The point defect Bi_Si in trigonal PdSc6Si2 [P31m, trigonal] (substituted fraction x = 1/6) was studied in hybrid DFT (HSE06) (remark: doubtful: the cells may differ in a second way, such as a distortion that only some of them made, so their differences needn't come from the stated change), where its density of states within about 0.4 eV of the Fermi energy equals 0.753 states/eV per atom.

Within DFT-PBEsol, the point defect Hf_Sc in tetragonal ScSrSb [P4/nmm, tetragonal] (substituted fraction x = 1/8) is found to have a density of states within about 0.4 eV of the Fermi energy of 1.130 states/eV per atom.